GFN1-xTB (tight binding) gives Mo₃ReS₈ (Imm2) (+1% biaxial strain in the (001) plane) (remark: doubtful: it relaxed to a cell whose proportions differ from the given one's by over 8%) a cell volume per atom of 18.0 Å³ per atom.